Computed values

formula	space group	case	method	remark	result
MgScIrNi	F-43m	(110) surface, 11.0 Å film	r2SCAN+rVV10	-	surface formation energy 1.92 J/m²
hexagonal In2Se (indium(I) selenide)	P6_3/mmc, No. 194	(0001) surface plane, 16.9 Å thin film	DFT (PBEsol)	-	N(E) within ~0.2 eV of E_F 0.325 states/eV per atom
monoclinic Hg2 S2 Se1 Zn1	Cm, No. 8	phosphorus incorporated on the sulfur sublattice (site 4 of 4), 1-in-12 replacement	r2SCAN meta-GGA	-	substitution energy E_sub 1.79 eV
cubic CdO (cadmium oxide)	Pm-3n, No. 223	(111) surface plane, 5.4 Å thin film	DFT-LDA	-	ionization potential (IP) 6.08 eV
Sn4SeTe3	P2/c	-	DFT (PBEsol)	-	cell volume per atom 29.8 Å3/atom
cubic Cs1 F3 V1	Pm-3m, No. 221	neutral fluorine vacancy, 40-atom supercell	r2SCAN meta-GGA	-	net magnetic moment of the simulation cell (spin only) 1 μB; max. atomic spin moment m_s 2.608 μB
Ir2In3	P-3m1	(0001) surface, 22.0 Å film	optB86b-vdW	-	N(E) within ~0.2 eV of E_F 0.558 states/eV per atom
hexagonal In1 Pd1 Ti1	P-62m, No. 189	-	SevenNet-l3i5 (machine-learned potential)	without LO-TO splitting	top zone-centre optical mode 211 cm-1